Simulation summary

| compound | case | functional | remark | segregation energy of Ge from the film's middle, negative if favorable [eV per Ge] |
|---|---|---|---|---|
| M-phase (P21/c) ZrO$_2$ (111) film with 6 layers of metal ions and vacuum on both sides | unpassivated, 1 Ge on Zr sites per 49 Å² surface cell, dopants in the top cation layer | PBEsol on r2SCAN+rVV10 geometries | the same calculation in r2SCAN+rVV10 missed its lab check; includes a lasting rearrangement of the host | -0.774 |
| vacuum-separated Hf$_{0.5}$Zr$_{0.5}$O$_2$ (001) slab containing 6 cation planes and constructed from the antipolar orthorhombic structure (space group Pbca) | indexed on a 10.0 × 5.2 × 5.1 Å cell, Hf and Zr in alternate planes, bare, doped with 1 Ge for Hf per 53 Å² cell, dopants in the outermost cation layer | LDA on r2SCAN+rVV10 geometries | the same calculation in r2SCAN+rVV10 missed its lab check | -1.148 |